Computed values

Q: What does GGA-PBEsol give for YAuSe₂ (space group R3̄m)?
A: The direction-averaged hole mass mh (harmonic mean) is 0.386 m_e, the VRH shear modulus G is 7.11 GPa, the Young's modulus (Voigt–Reuss–Hill average) is 20.37 GPa, the elastic constant C11 is 53.12 GPa and the elastic constant C12 is 28.64 GPa.

Q: What does AM05 give for Li₂HfBr₂I₄ (space group C2/m) (remark: doubtful)?
A: The direction-averaged hole mass mh (harmonic mean) is 1.450 m_e.

Task: estimate the r²SCAN result for AgAlSiTeSe3 (space group P1) (remark: doubtful).
Answer: direction-averaged hole mass mh (harmonic mean) 1.131 m_e

Task: estimate the r²SCAN result for Ca₂MgS₃ (space group P3̄m1).
Answer: direction-averaged hole mass mh (harmonic mean) 0.556 m_e, VRH shear modulus G 43.50 GPa, Young's modulus (Voigt–Reuss–Hill average) 107.2 GPa, elastic constant C11 120.5 GPa and elastic constant C12 39.65 GPa

Q: What does LDA give for ordered In₀.₇₅Ga₀.₂₅Se₀.₇₅S₀.₂₅ (space group Cm)?
A: The direction-averaged hole mass mh (harmonic mean) is 0.145 m_e.

Q: What does GGA-PBEsol give for Na₂Pt₂P₂SO₇ (space group Cm) (remark: doubtful)?
A: The direction-averaged hole mass mh (harmonic mean) is 3.654 m_e.

Q: What does rSCAN give for K₂BeGeTe₄ (space group I4̄)?
A: The direction-averaged hole mass mh (harmonic mean) is 0.476 m_e.

Q: What does GGA-PBEsol give for Li2SrSnTe2Se2 (space group Fmm2)?
A: The direction-averaged hole mass mh (harmonic mean) is 0.514 m_e, the VRH shear modulus G is 13.31 GPa, the Young's modulus (Voigt–Reuss–Hill average) is 34.12 GPa, the maximum zone-centre vibrational frequency of the computational cell is 321.9 1/cm, the mixing energy relative to Li₂SrSnSe₄ and Li₂SrSnTe₄ in the I4̄2m structure is 12.02 meV per atom and the ν (Hill average) is 0.281.

Q: What does GGA-PBEsol give for MgLu₂SiO₆ (space group I4/m)?
A: The direction-averaged hole mass mh (harmonic mean) is 2.085 m_e.

Task: estimate the GGA-PBEsol result for ordered FrLiHgTe₀.₅Se₁.₅ (space group C2).
Answer: direction-averaged hole mass mh (harmonic mean) 0.342 m_e, VRH shear modulus G 13.52 GPa, Young's modulus (Voigt–Reuss–Hill average) 34.04 GPa, maximum zone-centre vibrational frequency of the computational cell 295.4 1/cm, mixing energy relative to FrLiHgSe₂ and FrLiHgTe₂ in the I4̄m2 structure 6.406 meV per atom and ν (Hill average) 0.260

Task: estimate the LDA result for SiC₃O₈ (space group C2).
Answer: direction-averaged hole mass mh (harmonic mean) 1.710 m_e, maximum zone-centre vibrational frequency of the computational cell 1245 1/cm and mixing energy relative to SiO₂ and CO₂ in the P41212 structure 27.64 meV per atom

Q: What does HLE16 give for ZnGa₄P₄S (space group R3m)?
A: The direction-averaged hole mass mh (harmonic mean) is 0.361 m_e.

Q: What does LDA give for B₄N₃P (space group Pm)?
A: The direction-averaged hole mass mh (harmonic mean) is 0.312 m_e.

Task: estimate the GGA-PBEsol result for Mg₄Bi₂AsPO₁₂ (space group Amm2) (remark: doubtful).
Answer: direction-averaged hole mass mh (harmonic mean) 2.070 m_e

Q: What does r²SCAN give for Pb4ZnS5 (space group I-4m2)?
A: The direction-averaged hole mass mh (harmonic mean) is 0.687 m_e.

Q: What does mBJ give for ordered KSi₀.₅Ge₀.₅H₃ (space group Pm)?
A: The direction-averaged hole mass mh (harmonic mean) is 1.380 m_e.